Computed values

B2GP-PLYP-D3(BJ)//ωB97X-D3(BJ) predicts that the gas-phase ion-pair formation e⁻ + Ta(NtBu)(OH) → Ta(NtBu)⁺ + OH⁻ + e⁻ (remark: not checked against measurements; a ground state's spin is unsure) has a thermochemical threshold energy at 0 K of 10.10 eV.
LAK on r²SCAN geometries gives an O atom (bonded to 2 In and 2 Ga; 3.30 Å from the defect) at an O vacancy holding one H (charge +1; as H on metal; the missing O was bonded to 2 In and 1 Ga; nearest metals Ga at 1.9 Å, In at 2.2 Å, In at 2.4 Å, Ga at 3.0 Å and Ga at 3.4 Å) in a-In-Ga-O (cation ratio In:Ga = 1:2) (remark: such values missed their lab check; a learned potential made the glass) a quadrupole coupling C_Q of ¹⁷O of 2.25 MHz.
DD-PBE0 gives amorphous InGaZnO4 containing one interstitial O2 molecule (site next to a void, relaxing at q = 0 to triplet O2 with no O–metal bonds) (remark: a learned potential made the glass; not checked against measurements, and a related check on crystals missed; one site in one model) a transition level below conduction band (-1/-2) of 0.64 eV.
RPBE//rev-vdW-DF2 predicts that RhF5 adsorbed on RhAl(110) exposing both Al and Rh atoms (remark: the same calculation in rev-vdW-DF2 missed its lab check on binding energies) has a harmonic free energy of adsorption at 10 Pa (200 °C) of -4.77 eV, a harmonic free energy of adsorption at 10 Pa (300 °C) of -4.51 eV and a harmonic free energy of adsorption at 10 Pa (400 °C) of -4.26 eV.
PBE0-D3(BJ)//ωB97X-D3(BJ) predicts that the gas-phase reaction C6H5NH2 + cyclo[CH2SiH2CH2SiH2] → C6H5NHSiH2CH2SiH2CH3 (second reactant: a molecular model of a carbosilane ring of two Si; surface modeled: a low-k organosilicate) (remark: not checked against measurements) has a reaction enthalpy at 298 K of -138.4 kJ/mol.
rev-vdW-DF2 predicts that the dissociation of adsorbed PF3 into adsorbed PF2 and F on Rh(111) (remark: not checked against measurements) has a reaction energy (each species adsorbed separately) of 0.43 eV.
transition-state theory on r²SCAN+rVV10 gives the etch step (*N)SiF3 + HF(g) + H2O(g) → *NH + H2O(g) + SiF4(g) (HF breaking the last Si-N back bond, with H2O as the proton's relay; once the site has reacted with 2 HF; the site also has a dative bond to *NH2) on amorphous Si3N4 surface terminated with 4.3 NH2 and 4.3 NH per nm² (attack on the 1.72 Å bond of Si, initially 1.61, 1.61 and 1.63 Å from its three F neighbours and 1.72 and 2.15 Å from its two N neighbours, 1.16 nm² slab cell) (remark: this method missed its lab check on barriers; a higher saddle may lie on the way; its edge-sharing tetrahedra may be unusually reactive; one patch of a glass that a learned potential made; one site of one small amorphous model; the surface is metastable, as it has a lower form) a log10 of the rate constant of crossing the barrier in s⁻¹ (from the adsorbed state, 25 °C) of -9.7, a log10 of the rate constant of crossing the barrier in s⁻¹ (from the adsorbed state, 250 °C) of -0.6 and a log10 of the rate constant of crossing the barrier in s⁻¹ (from the adsorbed state, 600 °C) of 4.3.
rev-vdW-DF2//r²SCAN+rVV10 gives the reaction Al(NMe2)2* + F* + Ga(NMe2)3(g) → Al(NMe2)3* + GaF(NMe2)2(g) at a top Al atom (originally bonded to 5 F) on α-AlF3(01-12) at its fivefold site (1.92 nm² cell) (remark: not checked against measurements; a state may be metastable) a reaction energy of the ligand's uptake of 0.65 eV.
HSE06 gives a Mn_{i} center in monoclinic Ga2O3 (at the energy minimum of the migration path) (remark: a rival form or path lies close; not checked against measurements) a relaxation volume (charge +2, Fermi level at the valence band top) of 18.1 Å³ and a relaxation volume (charge +2, Fermi level at the conduction band bottom) of 32.9 Å³.
B2GP-PLYP-D3(BJ)//ωB97X-D3(BJ) predicts that gaseous SiF4(PMe3) (name: tetrafluoro(trimethylphosphine)silicon) (remark: not checked against measurements; the ion is at best metastable) has an anion vertical detachment energy (the anion is in loosely held pieces) of 2.55 eV.
r²SCAN-D4//ωB97X-D3(BJ) predicts that the gas-phase electron-impact dissociative ionization e + Al(SiCl3)Cl2 → AlCl2⁺ + SiCl3 + 2e (remark: not checked against measurements) has a thermochemical threshold energy at 0 K of 10.69 eV.
HSE06 + Boltzmann transport with a constant relaxation time predicts that Ta3S2 in Aem2 (DFT-r2SCAN optimised structure, c_0 < a_0 < b_0) (remark: the same calculation in r2SCAN missed its lab check on Hall coefficients for a constant mean free path; its Fermi surface is small, so slight doping could change this greatly; it may really have a gap in this method; so anisotropic that a polycrystal's value can lie far from the mean) has an ordinary weak-field Hall coefficient at 295 K (negative if electron-like) (field along a) of 390 ×10⁻¹⁰ m³/C, an ordinary weak-field Hall coefficient at 295 K (negative if electron-like) (field along b) of 95.2 ×10⁻¹⁰ m³/C, an ordinary weak-field Hall coefficient at 295 K (negative if electron-like) (field along c) of -276 ×10⁻¹⁰ m³/C and an ordinary weak-field Hall coefficient at 295 K (negative if electron-like) (averaged over directions) of 69.8 ×10⁻¹⁰ m³/C.
r²SCAN+rVV10 predicts that bis(2,4-dimethylpentadienyl)ruthenium adsorbed on amorphous SiO2 film surface with an areal OH density of 4.1/nm² (1.45 nm² surface unit cell) (remark: not checked against measurements; one patch of a glass that a learned potential made; the slab has a lower form) has a molecular adsorption energy (negative if bound) of -1.28 eV.
HSE06 gives the N-for-O substitution in amorphous In-Zn oxide with 2 In to every 1 Zn (3-site mean, nearest neighbours of the replaced O: 2 In, 2 Zn) (remark: a learned potential made the glass; not checked against measurements, and a related check on crystals missed) a transition level above valence band (+1/-1) of 1.44 eV.
r²SCAN+rVV10 predicts that a rutile TiO2 supercell (8 formula units) with 1 Ge substituting for Ti ((110) epitaxy on SnO2, misfit fully accommodated elastically, film symmetry P1) (remark: not checked against measurements; for one orientation of the dopants) has an effective coordination number of Ge of 6, a largest displacement of Ge from its ideal site of 0.12 Å and a largest displacement of O from its ideal site of 0.22 Å.
HSE06 on r²SCAN+rVV10 geometries predicts that an M-phase (P21/c) Hf0.5Zr0.5O2 (011) film with 5 layers of metal ions and vacuum on both sides (bare, with alternating planes of hafnium and zirconium) (remark: not checked against measurements; the k-mesh can miss a band edge) has an ionisation energy (face with the higher vacuum level) of 7.18 eV, an ionisation energy (face with the lower vacuum level) of 6.76 eV, an electron affinity (face with the higher vacuum level) of 2.13 eV, an electron affinity (face with the lower vacuum level) of 1.71 eV and a calculated band gap (counting any surface states) of 5.1 eV.
PBEsol on r²SCAN geometries predicts that interstitial Ag in TiSi2 in Fddd (remark: not checked against measurements) has a solution energy (against bulk Ag) of 4.27 eV.
PBE0-D3(BJ)//ωB97X-D3(BJ) predicts that vapor-phase Ni(CO)(PF3) splitting into neutral Ni(CO) and PF3 fragments (remark: not checked against measurements) has a bond dissociation energy at 0 K of 1.65 eV.
HSE06 predicts that a Hf_{W} center in 2H-WSe2 in P63/mmc has a zero phonon line (hole capture at charge -2) of 0.76 eV, a relaxation energy (hole capture at charge -2) of 0.02 eV, an emission peak if radiative (hole capture at charge -2) of 0.74 eV and an emission width at 300 K (hole capture at charge -2) of 0.08 eV.
r²SCAN on HSE06 geometries predicts that interstitial H in HfSiO4 in I41/amd (charge 0, spin 1/2, about C2 symmetry, nucleus: Hf with 8 O at 2.11 to 2.26 Å, 3.23 Å from the atom with the most spin, mean of 2 alike) (remark: this charge is never the stable one; the isotropic part lacks core polarization) has an isotropic ¹⁷⁷Hf hyperfine coupling a of -3.40 MHz and an axial ¹⁷⁷Hf hyperfine coupling b (A∥ = a + 2b) of 0.21 MHz.
rev-vdW-DF2 predicts that Si-terminated hexagonal MoSi2(10-11) with adsorbed SiF3I (remark: this method missed its lab check on binding energies) has a harmonic free energy of adsorption at 10 Pa (200 °C) of 0.87 eV, a harmonic free energy of adsorption at 10 Pa (300 °C) of 1.11 eV and a harmonic free energy of adsorption at 10 Pa (400 °C) of 1.35 eV.
rev-vdW-DF2 gives gaseous Ga2Cl4H2 (from the crystal with space group C2/c, 2 formula units per primitive cell) a dipole moment of 0.00 D, a lowest harmonic wavenumber of 6 cm-1 and a mean Ga-Cl bond length of 2.282 Å.
ωB97M-V//ωB97X-D3(BJ) predicts that the gas-phase insertion of Rh(acac) into H2O to form RhH(acac)(OH) (acac: acetylacetonate) (remark: this method missed its lab check on activation energies; a ground state's spin is unsure) has an activation enthalpy at 298 K (from separated reactants, triplet path) of 74.8 kJ/mol.
r²SCAN+rVV10//rev-vdW-DF2 predicts that the dissociation of adsorbed C2H5 into adsorbed CH3CH and H on Co(0001) (remark: not checked against measurements) has a reaction energy (each species adsorbed separately) of 0.13 eV.